PBEsol run on AlIrRuTi [F-43m] finished: longitudinal speed of sound in a polycrystal = 6.271 km/s, transverse speed of sound in a polycrystal = 3.580 km/s, elastic Debye temperature = 494.4 K
PBEsol run on As2SbZn [Cm] finished: longitudinal speed of sound in a polycrystal = 3.982 km/s, transverse speed of sound in a polycrystal = 2.072 km/s, elastic Debye temperature = 247.5 K
PBEsol run on Lu4Pt4AlGa [C2/m] finished: longitudinal speed of sound in a polycrystal = 3.801 km/s, transverse speed of sound in a polycrystal = 1.867 km/s, elastic Debye temperature = 232.5 K
PBEsol run on MnPd5 [Cmmm] finished: longitudinal speed of sound in a polycrystal = 4.946 km/s, transverse speed of sound in a polycrystal = 2.428 km/s, elastic Debye temperature = 333.8 K
PET-OMat-S (machine-learned potential) run on Li3Se4Ta [P-43m] finished: longitudinal speed of sound in a polycrystal = 2.181 km/s, transverse speed of sound in a polycrystal = 1.231 km/s, elastic Debye temperature = 129.3 K
PBEsol run on C3CdN6Sr2 [C2/m] finished: longitudinal speed of sound in a polycrystal = 5.077 km/s, transverse speed of sound in a polycrystal = 2.135 km/s, elastic Debye temperature = 288.4 K
PBEsol run on ordered Ga2SeTe0.5S1.5 [P1] finished: longitudinal speed of sound in a polycrystal = 3.601 km/s, transverse speed of sound in a polycrystal = 2.114 km/s, elastic Debye temperature = 242.0 K
PET-OMat-S (machine-learned potential) run on RbKHgTe [F-43m] finished: longitudinal speed of sound in a polycrystal = 2.228 km/s, transverse speed of sound in a polycrystal = 1.282 km/s, elastic Debye temperature = 124.5 K